## Mn₅AlB₆ (Pmmm), element: Al
r²SCAN results
surface energy of the lowest termination of the easiest face: 1.68 J/m²
work function of the lowest termination of the easiest face: 4.10 eV
share of Al in the easiest face as seen from above: 87 %

## YZrN₂ (R3̄m)
r²SCAN results
surface energy of the lowest termination of the easiest face: 1.37 J/m²
work function of the lowest termination of the easiest face: 1.75 eV

## Cr₄AlB₅ (Cmcm)
r²SCAN results
surface energy of the lowest termination of the easiest face: 1.53 J/m²
share of Al in the easiest face as seen from above: 92 %

## BaHf12S8 (P21/m)
r²SCAN results
surface energy of the lowest termination of the easiest face: 0.72 J/m²

## LaScS₂ (R3̄m)
r²SCAN results
surface energy of the lowest termination of the easiest face: 0.61 J/m²
work function of the lowest termination of the easiest face: 2.40 eV

## BaCu2Al (R-3m)
r²SCAN results
surface energy of the lowest termination of the easiest face: 0.35 J/m²
work function of the lowest termination of the easiest face: 2.69 eV

## BaSc₈As₂Se₈ (P2/m)
r²SCAN results
surface energy of the lowest termination of the easiest face: 0.49 J/m²

## LaSc₁₈Hf₅N₂₄ (I4/mmm)
r²SCAN results
surface energy of the lowest termination of the easiest face: 0.89 J/m²
work function of the lowest termination of the easiest face: 1.30 eV

## Sc₇C₅ (C2/m)
r²SCAN results
surface energy of the lowest termination of the easiest face: 0.94 J/m²
work function of the lowest termination of the easiest face: 3.31 eV

## Y2IrGe (P21/m)
r²SCAN results
surface energy of the lowest termination of the easiest face: 0.95 J/m²
work function of the lowest termination of the easiest face: 3.09 eV
share of Ir in the easiest face as seen from above: 13 %

## Er₂Rh₉B₆ (P6/mmm)
r²SCAN results
surface energy of the lowest termination of the easiest face: 1.83 J/m²
work function of the lowest termination of the easiest face: 5.25 eV
share of Rh in the easiest face as seen from above: 61 %

## BaLa7SbAs5S2 (Pmma)
r2SCAN+rVV10 results
surface energy of the lowest termination of the easiest face: 0.42 J/m²
work function of the lowest termination of the easiest face: 1.40 eV

## CsLa₂Ir₂Si₇ (Cmcm)
PBEsol results
surface energy of the lowest termination of the easiest face: 0.03 J/m²
work function of the lowest termination of the easiest face: 1.28 eV

## Ni₄Zn₃Si₂ (P4/mmm), element: Si
r²SCAN results
surface energy of the lowest termination of the easiest face: 1.09 J/m²
work function of the lowest termination of the easiest face: 4.00 eV
share of Si in the easiest face as seen from above: 0.00 %

## CsRh4GeSiAs (P4/nmm)
r²SCAN results
surface energy of the lowest termination of the easiest face: 0.18 J/m²
work function of the lowest termination of the easiest face: 2.25 eV

## Y₂MgCu₂ (P4/mbm)
r²SCAN results
surface energy of the lowest termination of the easiest face: 0.91 J/m²
work function of the lowest termination of the easiest face: 3.06 eV

## CsRh₁₀Al₈Te₂ (I4/mmm)
r²SCAN results
surface energy of the lowest termination of the easiest face: 0.24 J/m²
work function of the lowest termination of the easiest face: 1.01 eV

## Ba₂La₅As₄S₃ (I4/mmm)
r²SCAN results
surface energy of the lowest termination of the easiest face: 0.29 J/m²
work function of the lowest termination of the easiest face: 1.70 eV

## Cu₄Al₃ (R3̄)
r²SCAN results
surface energy of the lowest termination of the easiest face: 1.16 J/m²
work function of the lowest termination of the easiest face: 4.68 eV
share of Al in the easiest face as seen from above: 45 %

## BaSc₈As₅Se₅ (P2/m)
r²SCAN results
surface energy of the lowest termination of the easiest face: 0.49 J/m²
work function of the lowest termination of the easiest face: 0.92 eV

## CsPdCu₅P₂ (P4/mmm)
r²SCAN results
surface energy of the lowest termination of the easiest face: 0.33 J/m²

## CsSc₄Se₆ (P2/m)
PBEsol results
surface energy of the lowest termination of the easiest face: 0.17 J/m²
work function of the lowest termination of the easiest face: 1.28 eV

## Sc2ZrN3 (Immm)
r²SCAN results
surface energy of the lowest termination of the easiest face: 1.47 J/m²
work function of the lowest termination of the easiest face: 2.10 eV

## Ti₅C₃O₂ (C2/m)
r²SCAN results
surface energy of the lowest termination of the easiest face: 0.99 J/m²
work function of the lowest termination of the easiest face: 2.35 eV